Computed values

- unsupported 10-cation-layer (101) slab cleaved from ferroelectric o-HfO2 (Pca21), polar axis: c, adsorbates: none: r²SCAN on r²SCAN+rVV10 geometries (remark: not checked against measurements; it may have no barrier to the lower form; only metastable) difference in vacuum energy level, positively poled face minus negatively poled face -3.57 eV
- unsupported 2-cation-layer (001) slab cleaved from ferroelectric o-ZrO2 (Pca21), polar axis [001], coverage of 2 H2O per 27 Å² on each face, with 1 H⁺ per 27 Å² shifted from the positive face to the negative face: HSE06 on r²SCAN+rVV10 geometries (remark: not checked against measurements; sensitive to the arrangement of H) difference in vacuum energy level, positively poled face minus negatively poled face 0.39 eV